Calculated properties

Calculations on Sc6Ni5Rh in Cmmm with r2SCAN meta-GGA yield a shear modulus G of 49.2 GPa, an E-modulus of 130 GPa, a Poisson coefficient of 0.32, a density ρ of 5.84 g/cm³, a bulk modulus of 121 GPa and a universal elastic anisotropy (AU) of 0.03.

Calculations on SrN2 in C2/c with r2SCAN meta-GGA yield a stiffness coefficient c44 of 61.4 GPa, a stiffness coefficient c55 of 43.8 GPa, a stiffness coefficient c66 of 45.0 GPa, a stiffness coefficient c15 of -19.0 GPa, a stiffness coefficient c25 of 22.7 GPa and a stiffness coefficient c35 of 0.8 GPa.